Computed values

## garnet-type La₃Sc₂Ga₃O₁₂
r2SCANh results
static εr: 14

## MgSi₂O₅ (space group P1̄, #2)
r2SCAN results
static εr: 4

## LiMg2TaN3F (space group Amm2)
r2SCAN results
static εr: 44

## rhombohedral lanthanum aluminium oxide (space group R3̄c, #167)
r2SCANh results
static εr: 26
measured: static permittivity 23.4 (rhombohedral perovskite, ceramic, 298 K, microwave frequency)